Simulation summary

DD-r²SCAN predicts that a vacancy of Si next to interstitial O in zinc-blende SiGe [F-43m] (an ordered alloy, net spin 0 μB at charge 0 and 1 μB at charge -1) (remark: the same atoms are lower as another defect; such values missed their lab check) has an emission width at 0 K (electron capture at charge 0) of 0.10 eV and an emission width at 0 K (hole capture at charge -1) of 0.08 eV.

PBEsol on HSE06 geometries predicts that C on Al's site next to F on O's site in α-Al2O3 [R-3c] (charge +3, spin 1/2, about C1 symmetry, nucleus: O with 4 Al at 1.87 to 2.06 Å, 2.43 Å from the atom with the most spin) has an isotropic ¹⁷O hyperfine coupling a of -14.1 MHz, an axial ¹⁷O hyperfine coupling b (A∥ = a + 2b) of -31.6 MHz and a net spin on the atom (in its Voronoi cell) of 0.196 electrons.